Calculated properties

TiGe₂, (0001) surface slab, ≈11 Å thick, Ti → Hf substitution at the outermost Ti sites by HSE12s -> theoretical electronic band gap 0.00 eV
(100)-oriented Y₂InSn₂ surface (space group P4/mbm), film thickness 15.4 Å by HISS (remark: doubtful: it includes the strain energy of another functional's geometry) -> surface energy γ 0.80 J m⁻²
Fe₈N, (101) surface slab, ≈8 Å thick, Fe → Co substitution at the outermost Fe sites by HSE06 -> net magnetic moment μ 2.43 Bohr magnetons per atom
W3MoSe3Te5 (space group P3m1), Bi substituting for W (next to 6 Se), 1 in 9 by optB88-vdW (remark: doubtful: it includes the strain energy of another functional's geometry) -> ΔE_sub 2.24 eV
(101̄0)-oriented Sc₈Te surface (space group P6̄2m), film thickness 7.2 Å by PBEsol -> work function 3.43 eV
Ti₂V₅W₅ (space group P3m1) by r2SCAN -> a 4.368 Å, unit-cell parameter c 10.78 Å
K₄AgCl₅ (space group I4) by r2SCAN+D3(BJ) (remark: doubtful: it includes the strain energy of another functional's geometry) -> formation enthalpy -1.92 eV atom⁻¹
GaAl2As3 (space group P3m1), Si substituting for As (next to 1 Al and 3 Ga), 1 in 12 by HSE06 (remark: doubtful) -> total magnetic moment per cell 0.000 μ_B, maximum site-projected spin moment 0.000 μ_B
Ba4Al5 (space group P63/mmc), La substituting for Ba (10-fold site), 1 in 16 by r2SCAN -> a 6.070 Å, unit-cell parameter c 17.87 Å, avg. dopant–NN distance (10 neighbors) 3.502 Å, volumetric strain based on volume per atom -1.427 %
(100)-oriented Co₄Ni₅ surface (space group I4/mmm), film thickness 7.4 Å by r2SCAN -> density of states N(E) averaged over approximately EF ± 0.2 eV 0.969 states/eV per atom, electron spin polarization in an energy window around EF -72.65 %, maximum site-projected spin moment 2.115 μ_B
ZrTi₂Pd₄Sb₄ (space group I4̄2m) by HSE06 -> D_calc 7.739 g cm⁻³, mean NN distance 2.644 Å, a 6.210 Å, unit-cell parameter c 12.24 Å, mean bond length at the Zr site for 4-fold coordination 2.678 Å, mean bond length at the Ti site for 4-fold coordination 2.626 Å
(112̄0)-oriented MnFeNi₂ surface (space group R3m), film thickness 4.9 Å by PBEsol (remark: doubtful) -> net magnetic moment μ 0.89 Bohr magnetons per atom